First-principles data

crystal & symmetry & system & theory & result \\
\hline
SnGe$_4$Si$_9$ & R3m & neutral Si on the Ge site (SiGe) (next to 1 Si and 3 Sn), supercell of 42 atoms & r²SCAN & density of electronic states g(E) within roughly 0.4 eV on either side of the Fermi level 0.058 states/eV per atom \\
Ti$_5$Ta$_2$Nb & Fmm2 & neutral Ta on the Nb site (TaNb), supercell of 32 atoms & HSE & density of electronic states g(E) within roughly 0.4 eV on either side of the Fermi level 0.879 states/eV per atom \\
Zr$_5$Sb$_3$S & P$\bar{3}$1m & neutral Sb vacancy (VSb), supercell of 54 atoms & HSE & density of electronic states g(E) within roughly 0.4 eV on either side of the Fermi level 0.474 states/eV per atom \\
WPt$_2$ & C2/m & - & r²SCAN & density of electronic states g(E) within roughly 0.4 eV on either side of the Fermi level 0.495 states/eV per atom \\
InGaB$_2$As$_3$Sb & P1 & - & GGA-PBEsol & density of electronic states g(E) within roughly 0.4 eV on either side of the Fermi level 0.172 states/eV per atom; mixing energy relative to In$_2$B$_2$As$_3$Sb and Ga$_2$B$_2$As$_3$Sb in the Cm structure 14.69 meV atom⁻¹ \\
Ca$_2$MgZn$_4$Al$_3$ & P$\bar{4}$m2 & neutral Zn on the Al site (ZnAl) (5-fold site), supercell of 30 atoms & MS0 & density of electronic states g(E) within roughly 0.4 eV on either side of the Fermi level 0.422 states/eV per atom \\
AlGaBi2S4 & C2/m & - & r²SCAN & density of electronic states g(E) within roughly 0.4 eV on either side of the Fermi level 0.106 states/eV per atom \\
Zr$_2$Cu$_2$Zn & P4/mbm & In at the Zn position (InZn), 1 in every 6 substituted & vdW-DF3-opt2 & density of electronic states g(E) within roughly 0.4 eV on either side of the Fermi level 0.893 states/eV per atom \\